Simulation summary

formula  space group  theory  lowest Γ-point phonon frequency excluding acoustic modes (imaginary reported as negative) [cm-1]
Ta₂As₃  C2/m  SevenNet-l3i5 (machine-learned potential)  67.31
Sr₂CaGa₃Si₃H₃  R3  r²SCAN  98.59